Simulation summary

r²SCAN+rVV10 run on Ra2ZnSb2 (Ibam) finished: net magnetic moment μ = 0.00 μB/atom